When Al- or Ga-site Zn at the AlN-on-GaN(0001) interface (areal density 2.85 × 10¹⁴ cm⁻²) is calculated with r2SCAN, the segregation energy (from the interior of GaN) is -0.05 eV, the segregation energy (from the interior of AlN) is -0.26 eV and the partition energy (inside AlN less inside GaN) is 0.21 eV. We ran r2SCAN+rVV10 on AgAuF4 (100) covered by NdSF (001) and found that its work of separation is 1.58 J/m², its shortest distance across is 2.18 Å and its interface dipole is -0.86 eV. We ran r2SCAN+rVV10 with HSE06 band edges on the RhSi (110)/AlGaAs2 (112) [zincblende (110)] interface (remark: this method failed a lab check: a barrier's change between two metals on one substrate) and found that its electron barrier is 0.94 eV and its hole barrier is 0.81 eV. We ran r2SCAN+rVV10 on Fd-3m HfW2(110) on F-43m ZnS(110) (remark: this method failed a lab check: work of separation) and found that its work of separation is 2.76 J/m². We ran r2SCAN+rVV10 on P63/mmc Tl(10-10) on C2/c SrSiO3(11-1) (remark: this method failed a lab check: work of separation) and found that its work of separation is 0.38 J/m². When La2Zr2O7 (110) covered by GaSb (110) is calculated with r2SCAN+rVV10, the work of separation is 0.51 J/m², the shortest distance across is 1.90 Å and the interface dipole is 1.31 eV. When I41/amd YSi2(001) on Fm-3m PbS(100) is calculated with r2SCAN+rVV10 (remark: this method failed a lab check: work of separation), the work of separation is 0.56 J/m². We ran r2SCAN+rVV10 on MgI2 (0001) covered by Ni3Sn4 (001) and found that its shortest distance across is 3.05 Å and its interface dipole is 0.59 eV. When VIr3 on a ZnO (000-1) substrate is calculated with r2SCAN with HSE06 band edges (remark: this method failed its lab check), the electron barrier is 0.23 eV and the hole barrier is 2.27 eV. When t-HfO2 (101) covered by Hf (0001) is calculated with r2SCAN+rVV10, the shortest distance across is 2.06 Å and the interface dipole is 1.31 eV. When In (110) covered by TaMoN (001) is calculated with r2SCAN+rVV10, the work of separation is 1.19 J/m², the shortest distance across is 3.02 Å and the contact potential is -1.45 eV. We ran r2SCAN on Sm on an AlN (000-1) substrate and found that its interface energy is 0.23 J/m². We ran dielectric-dependent PBE0 on the InGaAs2/a-La0.7Sc0.3O1.5 interface (remark: a learned potential made the glass; this method failed its lab check) and found that its calculated insulator gap is 5.173 eV. When LaB6 on a 6H-SiC (0001) substrate is calculated with r2SCAN, the interface energy is 2.94 J/m². We ran HSE06 with spin–orbit coupling on the junction between AlGaN (Al content 56.25%) and AlGaN (Al content 18.75%) on a (0001) GaN substrate and found that its electron barrier from the first layer into the second is -0.440 eV, its calculated first layer's gap is 4.217 eV and its calculated second layer's gap is 3.572 eV. We ran r2SCAN with HSE06 band edges on largely disordered CaZr deposited on a-HfO2, interfacial oxygen 4.5 nm⁻² (remark: a learned potential made the glass; doubtful) and found that its hole barrier is 4.566 eV.